DFT results

cyclo[CH(O)CH$_2$CH$_2$CHCHCH]_ads → cyclo[CH(O)CH$_2$CHCHCHCH]_ads + H_ads at the ruthenium (10$\bar{1}$5) surface
functional: r2SCAN+rVV10//rev-vdW-DF2
remark: the same calculation in rev-vdW-DF2 missed its lab check
activation barrier from the adsorbed reactant: 0.22 eV

1,3-CHD* → cyclo[CH$_2$CHCHCHCHCH]* + H* on the Ir(211) surface, chd: 1,3-cyclohexadiene
functional: optB88-vdW//rev-vdW-DF2
remark: the same calculation in rev-vdW-DF2 missed its lab check
activation barrier from the adsorbed reactant: 0.62 eV
energy of the transition state relative to the gas-phase reactant: -2.69 eV

cyclo[CH$_2$CH$_2$CHCHCH$_2$CHCHCH]_ads → cyclo[CCH$_2$CH$_2$CHCHCH$_2$CHCH]_ads + H_ads at the rhodium (211) surface
functional: optB88-vdW//rev-vdW-DF2
remark: the same calculation in rev-vdW-DF2 missed its lab check
activation barrier from the adsorbed reactant: 0.50 eV

decomposition of adsorbed Al(CH$_3$CH(CH$_3$)O)I2 to surface-bound Al(CH$_3$CH(CH$_3$)O)I and one I adatom on the Al-terminated (110) surface of Al$_3$Ti
functional: r2SCAN+rVV10//rev-vdW-DF2
remark: the same calculation in rev-vdW-DF2 missed its lab check; the top lies below the separated reactants or products
activation barrier from the adsorbed reactant: 0.14 eV
energy of the transition state relative to the gas-phase reactant: -2.91 eV

the reaction NHN* → NH* + N* on Cu(111)
functional: r2SCAN+rVV10//rev-vdW-DF2
remark: the same calculation in rev-vdW-DF2 missed its lab check
activation barrier from the adsorbed reactant: 1.05 eV

H-transfer step from adsorbed AlH$_3$Br to the W(110) surface, AlH$_3$Br* → AlH$_2$Br* + H*
functional: optB88-vdW//rev-vdW-DF2
remark: the same calculation in rev-vdW-DF2 missed its lab check
activation barrier from the adsorbed reactant: 0.06 eV

the reaction Ti(CH3C(CH3)O)* → Ti* + CH3C(CH3)O* on N/Ti-terminated TiN(100)
functional: RPBE//rev-vdW-DF2
activation barrier from the adsorbed reactant: 1.91 eV

cyclo[CCHCHCHCH]_ads → cyclo[CCCHCHCH]_ads + H_ads at the molybdenum (111) surface
functional: rev-vdW-DF2
remark: this method missed its lab check
activation barrier from the adsorbed reactant: 0.36 eV

reaction Ti(N(CH3)2)* → Ti* + N(CH3)2* on Si/Ti-terminated C54-TiSi2(131) (axes a < b < c)
functional: RPBE//rev-vdW-DF2
activation barrier from the adsorbed reactant: 1.13 eV

the reaction BBB* → B2* + B* on Si-terminated tetragonal MoSi2(112)
functional: optB88-vdW//rev-vdW-DF2
remark: the same calculation in rev-vdW-DF2 missed its lab check; the saddle has no imaginary mode on a rigid slab; the surface itself rearranges; the barrier may be too low, as DFT didn't follow the whole path
activation barrier from the adsorbed reactant: 1.00 eV

CHC* dissociation into CH* and C* on the Al-terminated γ-TiAl(110) surface
functional: r2SCAN+rVV10//rev-vdW-DF2
remark: the same calculation in rev-vdW-DF2 missed its lab check; the slab's lower magnetic state isn't used
activation barrier from the adsorbed reactant: 0.98 eV

dissociation of adsorbed BC into adsorbed B and C on the Si-terminated (111) surface of CoSi$_2$
functional: rev-vdW-DF2
remark: this method missed its lab check
activation barrier from the adsorbed reactant: 1.74 eV

elementary step CH$_3$N(C)CH$_2$CH$_2$NCH$_3$* → CH$_3$N(C)CH$_2$CH$_2$NCH$_2$* + H* at the Al/Ni-terminated (110) surface of NiAl
functional: rev-vdW-DF2
remark: this method missed its lab check
activation barrier from the adsorbed reactant: 0.84 eV

Al(C$_2$H$_5$)$_3$Br* → Al(C$_2$H$_5$)$_2$Br* + C$_2$H$_5$* on Al-terminated Al$_3$Ta(110)
functional: RPBE//rev-vdW-DF2
remark: only an estimate, as no saddle converged
activation barrier from the adsorbed reactant: 0.44 eV